{"formula": "nickel silicide NiSi", "sg": "Pnma, orthorhombic", "case": "isostructural with MnP, axes chosen so that b < a < c, one-dimensional strain normal to (001), lateral dimensions held constant", "xc": "r2SCAN", "remark": "the structure may change to another form before the highest stress; past the first instability in r2SCAN", "length of the most stretched Ni–Ni bond at 30% tensile strain [Å]": 3.951, "length of the most stretched Ni–Ni bond at 33% tensile strain [Å]": 3.932, "length of the most stretched Ni–Ni bond at 34.5% tensile strain [Å]": 3.914, "length of the most stretched Ni–Ni bond at 36% tensile strain [Å]": 3.824}